Simulation summary

Formula & Case & Functional & Remark & Peak cross-section of the O K-edge absorption (1st of 3 peaks) [Mb] & Peak cross-section of the O K-edge absorption (2nd of 3 peaks) [Mb] & Peak cross-section of the O K-edge absorption (3rd of 3 peaks) [Mb] \\
\hline
amorphous InGaZnO4 & O atom (neighbours Ga at 1.82 Å (which has 4 O), Zn at 1.98 Å (4 O), In at 2.10 Å (5 O)), defect-free, quenched sample 6, 1 eV broadening, energy scale calibrated to ZnO's measured peak & LAK with a full core hole on r2SCAN geometries & not checked against measurements; a learned potential made the glass & 1.11 & 0.83 & 0.56 \\